Computed values

Task: estimate the DFT (PBEsol) result for CoNi3 (R-3m).
Answer: DOS near EF (about ±0.2 eV) 1.220 states/eV per atom, ⟨vF⟩ 2.973 10⁵ m/s, spin polarisation of the electronic states near the Fermi level -72.89 %, Voigt–Reuss–Hill shear modulus 116.8 GPa, isotropic Young's modulus in the Voigt–Reuss–Hill (VRH) scheme 300.4 GPa and elastic stiffness c11 423.1 GPa

Q: What does DFT (PBEsol) give for Ni5Al (Cmmm) (-1.5% uniaxial strain along [001])?
A: The DOS near EF (about ±0.2 eV) is 1.130 states/eV per atom, the spin polarisation of the electronic states near the Fermi level is -43.15 %, the largest local magnetic moment (spin contribution) is 0.293 μ_B, the E(ε) − E(0) is 0.980 meV/atom and the uniaxial stress (+ tensile, − compressive) is -2.002 GPa.